compound  symmetry  case  functional  result
Na3H2I  -  film with its surfaces parallel to the (100) planes, slab thickness of about 9 Å, indexed in the ordered cell, Na atoms nearest the surface replaced with Ag  HISS  calculated Eg 3.4 eV
ordered W0.5Mo0.5S1.5Se0.5  Pmc2_1  nanosheet, 2-layer stack  r²SCAN+D3(BJ)-ATM  calculated smallest valence-to-conduction band gap at the same k-point 1.436 eV